Calculated properties

Task: estimate the r2SCAN with half a core hole result for an O atom (neighbours Ga at 2.03 Å (which has 6 O), In at 2.06 Å (6 O), In at 2.14 Å (6 O), In at 2.65 Å (6 O)) in amorphous indium-gallium oxide (2:1 In:Ga) (defect-free, quenched sample 3, 1 eV broadening, energy scale calibrated to ZnO's measured peak) (remark: not checked against measurements; a learned potential made the glass).
Answer: O K-edge absorption cross section at the 1st of 3 peaks 0.83 Mb, σ_peak (O K-edge, 2nd of 3 peaks) 0.83 Mb and O K-edge absorption cross section at the 3rd of 3 peaks 1.07 Mb

Q: What does r2SCAN give for an O atom (bonded to 2 In and 2 Ga at 1.94 to 2.23 Å) in amorphous indium-gallium oxide (1:2 In:Ga) (defect-free, quenched sample 4) (remark: such values missed their lab check; a learned potential made the glass)?
A: The ¹⁷O quadrupole coupling constant (C_Q) is -2.85 MHz and the quadrupolar asymmetry is 0.36.

Q: What does r2SCAN+rVV10 on rev-vdW-DF2 geometries give for an ordered monolayer of the phosphonic acid C12H27O3P (R-PO(OH)2 → RPO3H* + ½ H2, R = dodecyl) on clean Cu(110) (3.72 molecules per nm², 1 per cell) (remark: this kind of calculation missed its lab check; such changes were mostly too negative; a thicker slab binds a little more weakly)?
A: The ΔWF upon coating is -0.65 eV.

Q: What does r2SCAN give for an O atom (bonded to 1 In and 2 Ga; 2.69 Å from the defect) at an O vacancy holding one H (charge +1; as H on metal; the missing O was bonded to 2 Ga and 1 Zn; nearest metals Ga at 1.7 Å, Zn at 2.2 Å, Ga at 2.2 Å, Zn at 2.8 Å and Ga at 3.2 Å) in amorphous In-Ga-Zn-O (In:Ga:Zn = 2:3:1) (remark: such values missed their lab check; a learned potential made the glass; includes a lasting rearrangement of the glass)?
A: The ¹⁷O quadrupole coupling constant (C_Q) is 5.39 MHz and the quadrupolar asymmetry is 0.69.

Q: What does HSE06 give for a Rh substitutional on Mg in rock salt MgO (charge +2, spin 1/2, about D4h symmetry, nucleus: O with 6 Mg at 2.09 to 2.13 Å, 3.62 Å from the atom with the most spin, mean of 8 alike)?
A: The principal component of A(¹⁷O) with the smallest absolute value is -0.03 MHz, the ¹⁷O HFC principal value Aii (second largest in magnitude) is 0.09 MHz, the principal component of A(¹⁷O) with the largest absolute value is -1.70 MHz and the core contribution to the ¹⁷O Fermi contact term is 0.34 MHz.

Task: estimate the B3LYP-D4/C-PCM result for the transition state in the aqueous oxidation of the Si-Ge bond of SiH2(GeH3)-GeH3 (a cluster model of SiGe) by Br2 (3 further explicit waters, etchant at 1 mol/L, one-step oxidation; at this point: Si-O forms, Ge-Br forms, Si-Ge breaks, Br-Br breaks and H transfer).
Answer: Si-Ge bond distance (bond to the leaving group) 2.613 Å, absolute value of the imaginary frequency 134 cm^-1, forming Si–O bond distance 4.129 Å and angle between the incoming and leaving groups at the reaction center 123 °

Task: estimate the r2SCAN result for diffusion of interstitial Cl in VN (P-6m2, hexagonal) (at rest Cl takes a site of N and pushes that atom out, at the highest saddle for diffusion in three dimensions, Cl next to 3 N and 4 V).
Answer: net Bader charge of chlorine -0.48 e and QTAIM atomic basin volume of Cl 10.3 Å3

Q: What does PBEsol on HSE06 geometries give for Sb on Si's site next to Te on Si's site in diamond cubic Si (Fd-3m) (charge 0, spin 1/2, about C3v symmetry, nucleus: Si with 4 Si at 2.36 Å, 4.46 Å from the atom with the most spin, mean of 3 alike) (remark: the cell is far too small for this state; the isotropic part lacks core polarization)?
A: The isotropic ²⁹Si hyperfine parameter A_iso is -24.1 MHz and the anisotropic ²⁹Si hyperfine constant b (A∥ = a + 2b) is 0.09 MHz.

Task: estimate the RPBE//rev-vdW-DF2 result for SiH2Cl2 adsorbed on the Ni/Si-terminated (111) surface of NiSi precovered with Ni at 7.8 nm⁻² (1.16 nm² cell) (remark: the same calculation in rev-vdW-DF2 missed its lab check on clean surfaces; a pose with a barely broken bond is lower; an adsorbed state may be short-lived; it may split as it lands).
Answer: adsorption energy, with more negative values meaning stronger binding -0.92 eV

Task: estimate the B3LYP-D4/C-PCM with no outer waters result for aqueous [Au(C2H6NO)(H2O)2]²⁺ (square planar, singlet, ligand bound by 1 alcohol O and 1 amine N; ligand, in any protonation state: ethanolamine).
Answer: harmonic frequency of the highest-energy normal mode 3739 cm^-1

Q: What does HSE06 ΔSCF give for an O atom (bonded to 3 Al at 1.83 to 2.13 Å and 1 In at 2.36 Å; 2.3 Å from the defect's centre; 2.0 Å into the amorphous Al2O3 from the interface) at an O vacancy (charge 0; 1.2 Å into the amorphous Al2O3 from the interface) in a stack of amorphous Al2O3 on amorphous In3GaZn2O8 (remark: atoms' shifts narrowly missed their lab check; one small model of the interface)?
A: The O 1s chemical shift from the average binding energy in the bulk-like region of the amorphous Al2O3 in the absence of the defect is 0.30 eV.

Task: estimate the HSE06 result for diffusion of interstitial Ca in zinc blende GaP (path: the lowest for long-range travel, charge +2) (remark: not checked against measurements).
Answer: migration barrier Em 1.58 eV, volume of migration, defined as +∂Em/∂p 6.4 Å3, slope of migration energy vs. tensile biaxial strain in the (001) plane -40 meV/%, lowest (signed) strain coefficient of the migration energy among orientations, under uniaxial tension along [110] -74 meV/% and highest change in migration barrier per unit tensile strain over all orientations, uniaxial stress along [110] 35 meV/%

Q: What does ωB97M-V/SMD//B3LYP-D4 with 12 explicit outer waters give for the aqueous [Mn(C3H2O4)(H2O)4]⁺ ion (octahedral, quintet, ligand bound by 2 carboxyl O; ligand, in any protonation state: malonate) (remark: a structure keeps a stray imaginary mode)?
A: The intrinsic atomic orbital charge summed over the explicit outer waters is 0.44 e.

Q: What does r2SCAN+rVV10//rev-vdW-DF2 give for the reaction CH3OH* → CH3O* + H* on Rh(211) precovered with 1.7 hfac per nm² (1.78 nm² cell, hfac: hexafluoroacetylacetonate) (remark: not checked against measurements; the layer has a lower arrangement that the search missed; the search may have missed a lower arrangement of the layer; the slab's lower magnetic state isn't used)?
A: The surface reaction energy ΔE, each adsorbate in its own cell is -0.15 eV.

Q: What does r2SCAN give for a Rh substitutional on In in InAl3As4 (P-43m, cubic) (an ordered alloy) (remark: the spin is unsure)?
A: The local magnetic moment on the Rh atom in charge state -2, within its PAW sphere is 1.09 μ_B.

Q: What does r2SCAN+rVV10 with HSE06 band edges give for an O substitutional on S in Ge4Se3S (P-1, triclinic) (an ordered alloy, in the growth that favours it most, with chemical potentials relative to the elements of -2.85 eV for O and -0.6 eV for S) (remark: not checked against measurements)?
A: The formation energy at the VBM for charge state 0 is 1.14 eV and the defect formation energy E^f for a mid-gap Fermi level is 1.14 eV.

Task: estimate the G0W0@ωB97X-D3(BJ)//ωB97X-D3(BJ) result for gaseous SiHBrI2 (name: bromodiiodosilane).
Answer: binding energy of occupied level 1, counted from the highest, with levels of like energy grouped 9.9 eV, binding energy of occupied level 2, counted from the highest, with levels of like energy grouped 10.3 eV, binding energy of occupied level 3, counted from the highest, with levels of like energy grouped 10.6 eV, binding energy of occupied level 4, counted from the highest, with levels of like energy grouped 11.2 eV, binding energy of occupied level 5, counted from the highest, with levels of like energy grouped 12.8 eV and binding energy of occupied level 6, counted from the highest, with levels of like energy grouped 13.1 eV

Task: estimate the r2SCAN+rVV10 result for a shorted metal-ferroelectric-metal structure of Pca2_1 Hf0.5Zr0.5O2(111) with Ru(0001) as top and bottom electrodes (6 cation planes thick, ordered alloy, hcp Ru strained to fit the film, abrupt single-domain model, polarization counted from cubic fluorite, polarized from bottom to top, with one added O atom just under cation plane 3 from the bottom (by its place in the cubic fluorite), one per 45 Å², neutral cell, planes counted from the interface that the polarization points away from) (remark: not checked against measurements; the defect may be spread over several sites).
Answer: mean cation Bader charge q_Bader in cation plane 1 2.62 e, mean cation Bader charge q_Bader in cation plane 2 2.67 e, mean cation Bader charge q_Bader in cation plane 3 2.67 e, mean cation Bader charge q_Bader in cation plane 4 2.67 e, mean cation Bader charge q_Bader in cation plane 5 2.67 e and mean cation Bader charge q_Bader in cation plane 6 2.53 e

Q: What does r2SCAN give for the N–Si complex (N_{i}–Si_{Ga}) in wurtzite GaN (P63mc, hexagonal) (charge +1, Cs symmetry, atom: the defect's Si, with 4 N as neighbours)?
A: The on-site force constant along the stiffest axis (all other atoms fixed) is 38.6 eV/Å², the second-largest eigenvalue of the single-atom Hessian (all other atoms frozen) is 32.9 eV/Å² and the self-force constant along the softest principal axis with the rest of the lattice frozen is 25.7 eV/Å².

Q: What does r2SCAN+rVV10 give for the etch step Br2(g) → Br (on a further Ge) + Br (on the site's own Ge), with the surface's Ge-Ge and Ge-Ge (the named bond) parted (the first reaction of Br2 near the Ge-Ge back bond of (*Ge)2GeF2; once the site has reacted with 1 F2) on Ge(111), with one F on each top Ge atom (1.25 nm² cell) (remark: this method missed its lab check on barriers; an adsorbed atom starts beneath the surface; another bond may react more easily)?
A: The Ea from the adsorbed state is 0.88 eV, the apparent activation barrier relative to the separated reactants is 0.57 eV, the reverse activation energy is 1.41 eV and the overall barrier (largest rise from any state to a later one) is 0.88 eV.

Task: estimate the r2SCAN with half a core hole result for an O atom (of a hydroxyl; neighbours Zn at 2.05 Å (which has 4 O), In at 2.20 Å (6 O), In at 2.50 Å (6 O); H at 0.970 Å; 0.97 Å from the defect) at interstitial H (charge +1; as a hydroxyl; nearest metals Zn at 2.4 Å, In at 2.5 Å, Zn at 2.7 Å, In at 2.7 Å and Ga at 3.0 Å) in amorphous In-Ga-Zn-O (In:Ga:Zn = 2:1:3) (1 eV broadening, energy scale calibrated to ZnO's measured peak) (remark: not checked against measurements; a learned potential made the glass; includes a lasting rearrangement of the glass).
Answer: O K-edge absorption cross section at the 1st of 3 peaks 1.07 Mb, σ_peak (O K-edge, 2nd of 3 peaks) 1.13 Mb and O K-edge absorption cross section at the 3rd of 3 peaks 1.00 Mb

Task: estimate the PBEsol at r2SCAN's lattice result for the S–Be complex (S_{P}–Be_{In}) in zinc blende InP (F-43m, cubic) (charge 0, C3v symmetry, local vibrational mode: the highest of 6, 2-fold degenerate).
Answer: harmonic mode frequency ω (64-site supercell, Brillouin zone sampled at one point) 470 cm^-1

Q: What does r2SCAN+rVV10 give for polar o-ZrO2 co-doped on the cation sublattice with La (12.5%) and W (6.25%) (stress-free, one quasi-random Zr26La4W2O64 cell, single domain, axis 1 the long one and 3 along the polarization as counted from fluorite)?
A: The clamped-ion term e33^(0) is 0.59 C/m², the e33 (internal-strain contribution) is -2.65 C/m² and the clamped-ion elastic modulus C33 is 406 GPa.

Q: What does HSE06 on r2SCAN geometries give for a Zn atom (with a share of the trapped electrons; neighbours O at 1.98, 2.04 and 2.07 Å; nearest metal Zn at 2.60 Å; 1.57 Å from the defect) at an O vacancy (charge 0; the missing O was bonded to 4 Zn; nearest metals Zn at 1.6 Å, Zn at 1.9 Å, Zn at 1.9 Å, Zn at 3.0 Å and In at 3.6 Å) in amorphous In-Ga-Zn-O (In:Ga:Zn = 1:1:4) (remark: such values missed their lab check; a learned potential made the glass)?
A: The ⁶⁷Zn NQCC (C_Q) is 14.8 MHz and the quadrupolar asymmetry is 0.88.